Calculated properties

crystal; space group; method; remark; result
tetragonal Heusler Rh2FeSn; -; vdW-DF-cx; -; "spin moment of Rh 0.37 μB; spin moment of Fe 3.10 μB"
HoRh; Pm-3m; LAK; 4f moments left out; spin moment of Rh 0.00 μB
Rh2Si; Pnma; vdW-DF3-opt2; -; spin moment of Rh 0.00 μB
pyrite-type RhSe2; -; BEEF-vdW; -; spin moment of Rh 0.00 μB
HfRh; Pm-3m; r2SCANh; -; spin moment of Rh 0.31 μB
B2 YRh; Pm-3m; optB86b-vdW; -; spin moment of Rh 0.00 μB
Heusler Rh2MnGe; -; vdW-DF-cx; -; "spin moment of Rh 0.00 μB; spin moment of Mn 3.48 μB"
Heusler Rh2MnSn; Fm-3m; DFT (LDA); -; "spin moment of Rh 0.00 μB; spin moment of Mn 3.48 μB"